Computed values

Compound & Space group & Theory & Result \\
\hline
Hf-Ni-Ga compound HfNiGa2 & Cmcm & r2SCAN meta-GGA & density of states at the Fermi level 0.45 per eV per atom \\
Cs2TaBr4F2 & C2/m & r2SCAN+rVV10 shifted to the HSE06 gap & theoretical absorption onset relative to the band gap 0.25 eV; direct-transition absorption onset at α = 10 × 10⁴ cm⁻¹ 2.83 eV; direct optical absorption coefficient α at λ = 589 nm 0.00 per μm; ideal solar cell efficiency for a 0.5 μm thick absorber with direct absorption only 2.9 % \\
Ba-Pt-Bi compound BaPt4Bi12 & Im-3 & r2SCAN+rVV10 & nearest-neighbour Pt–Bi distance 2.79 Å; nearest-neighbour Ba–Bi distance 3.74 Å \\
Fe(H2PO4)2·2H2O & P21/c & r2SCAN+U+rVV10 & average Bader charge of Fe 1.57 e; average Bader charge of H 0.66 e; average Bader charge of P 3.88 e; average Bader charge of O -1.46 e \\